Simulation summary

wurtzite AlN co-doped with Ca (8.33% of cation sites) and Ti (8.33% of cation sites), (0001) film at -2% biaxial strain, one quasi-random Al40Ca4Ti4N48 cell / LDA (remark: the same calculation in r2SCAN+rVV10 missed its lab check) / ε_xx^∞ (x ⊥ c): 5.05 / high-frequency dielectric constant parallel to the c axis: 5.39
B-doped wurtzite Al0.67Sc0.33N with B on 8.33% of cation sites, (0001) film at 0% biaxial strain, one quasi-random Al28Sc16B4N48 cell / r2SCAN (remark: the same calculation in r2SCAN+rVV10 missed its lab check) / ε_xx^∞ (x ⊥ c): 5.09 / high-frequency dielectric constant parallel to the c axis: 5.32
In-doped wurtzite GaN with In on 8.33% of cation sites, (0001) film at -2% biaxial strain, one quasi-random Ga44In4N48 cell / PBEsol (remark: the same calculation in r2SCAN+rVV10 missed its lab check) / ε_xx^∞ (x ⊥ c): 5.88 / high-frequency dielectric constant parallel to the c axis: 6.24
wurtzite GaN with Be on 12.5% of the cation sites and Hf on 12.5% of the cation sites, stress-free, one quasi-random Ga36Be6Hf6N48 cell / PBEsol (remark: the same calculation in r2SCAN+rVV10 missed its lab check) / ε_xx^∞ (x ⊥ c): 6.14 / high-frequency dielectric constant parallel to the c axis: 6.41
Ga-doped wurtzite Al0.67Sc0.33N with Ga on 8.33% of cation sites, stress-free, one quasi-random Al28Sc16Ga4N48 cell / PBEsol (remark: the same calculation in r2SCAN+rVV10 missed its lab check) / ε_xx^∞ (x ⊥ c): 5.50 / high-frequency dielectric constant parallel to the c axis: 5.81
wurtzite Al0.75Sc0.25N with C and O substituting for 4.17% and 4.17% of the anions, respectively, stress-free, one quasi-random Al36Sc12C2N44O2 cell / r2SCAN (remark: the same calculation in r2SCAN+rVV10 missed its lab check) / ε_xx^∞ (x ⊥ c): 4.81 / high-frequency dielectric constant parallel to the c axis: 5.19
wurtzite GaN with Er on 41.7% of the cation sites, stress-free, one quasi-random Ga28Er20N48 cell / PBEsol (remark: the same calculation in r2SCAN+rVV10 missed its lab check) / ε_xx^∞ (x ⊥ c): 6.58 / high-frequency dielectric constant parallel to the c axis: 6.71
wurtzite GaN co-doped with Zn (6.25% of cation sites) and Mo (2.08% of cation sites), stress-free, one quasi-random Ga44Zn3MoN48 cell / HSE06 (remark: the same calculation in r2SCAN+rVV10 missed its lab check) / ε_xx^∞ (x ⊥ c): 5.28 / high-frequency dielectric constant parallel to the c axis: 5.46
Mg-substituted wurtzite AlN, 12.5% on cation sites, with 4.17% of N sites vacant to compensate, stress-free, one quasi-random Al42Mg6N46 cell / LDA (remark: the same calculation in r2SCAN+rVV10 missed its lab check) / ε_xx^∞ (x ⊥ c): 4.81 / high-frequency dielectric constant parallel to the c axis: 5.18
Lu-doped wurtzite Al0.67Sc0.33N with Lu on 12.5% of cation sites, stress-free, one quasi-random Al26Sc16Lu6N48 cell / r2SCAN+rVV10 (remark: this method missed its lab check) / ε_xx^∞ (x ⊥ c): 5.26 / high-frequency dielectric constant parallel to the c axis: 5.52
wurtzite ZnO with Cd on 25% of the cation sites, (0001) film at +2% biaxial strain, one quasi-random Zn36Cd12O48 cell / PBEsol (remark: the same calculation in r2SCAN+rVV10 missed its lab check; the gap is narrow, which makes responses unsure) / ε_xx^∞ (x ⊥ c): 6.73 / high-frequency dielectric constant parallel to the c axis: 6.38
Mg-substituted wurtzite Al0.75Sc0.25N, 6.25% on cation sites, with 2.08% of N sites vacant to compensate, stress-free, one quasi-random Al33Sc12Mg3N47 cell / r2SCAN (remark: the same calculation in r2SCAN+rVV10 missed its lab check) / ε_xx^∞ (x ⊥ c): 4.84 / high-frequency dielectric constant parallel to the c axis: 5.11
Gd-doped wurtzite GaN with Gd on 33.3% of cation sites, (0001) film at +3% biaxial strain, one quasi-random Ga32Gd16N48 cell / r2SCAN+rVV10 (remark: this method missed its lab check) / ε_xx^∞ (x ⊥ c): 6.43 / high-frequency dielectric constant parallel to the c axis: 6.36
Lu-doped wurtzite AlN with Lu on 41.7% of cation sites, stress-free, one quasi-random Al28Lu20N48 cell / HSE06 (remark: the same calculation in r2SCAN+rVV10 missed its lab check) / ε_xx^∞ (x ⊥ c): 4.90 / high-frequency dielectric constant parallel to the c axis: 5.08
wurtzite AlN with Gd on 8.33% of the cation sites, (0001) film at -3% biaxial strain, one quasi-random Al44Gd4N48 cell / r2SCAN (remark: the same calculation in r2SCAN+rVV10 missed its lab check) / ε_xx^∞ (x ⊥ c): 4.47 / high-frequency dielectric constant parallel to the c axis: 4.69
wurtzite GaN with Be on 16.7% of the cation sites and Ti on 16.7% of the cation sites, stress-free, one quasi-random Ga32Be8Ti8N48 cell / HSE06 (remark: the same calculation in r2SCAN+rVV10 missed its lab check) / ε_xx^∞ (x ⊥ c): 5.54 / high-frequency dielectric constant parallel to the c axis: 5.74